DFT results

ordered AlP$_{0.125}$As$_{0.375}$Sb$_{0.5}$ (C2, #5) was studied in r2SCAN, where its lattice constant a equals 8.354 Å, its lattice constant b equals 11.75 Å, its lattice constant c equals 8.359 Å, its density equals 3.881 g/cm³, its mean distance to the nearest neighbour equals 2.495 Å and its β of the conventional cell equals 90.00 °. Within r2SCAN, ZnHgV$_2$O$_7$ (C2/m, #12) (C2 chemical order, 67% hetero-pairs) is found to have an onset of strong absorption (10 per μm) of 2.831 eV, a reflectance at 589 nm of 20.38 %, a refractive index at 589 nm of 2.646, an extinction coefficient at 589 nm of 0.024, a refractive index at 193 nm of 1.751 and an extinction coefficient at 193 nm of 1.483.